First-principles data

Crystal; Space group; System; Functional; Mean density of states in a window of roughly ±0.2 eV centred on E_F [states/eV per atom]
CoNiSi2; Pmn21; +1% equibiaxial strain in (001); DFT-PBE; 0.333